With PBEsol, we obtain for FeCoPtNi in Pmmm an energy of formation of -0.14 eV per atom.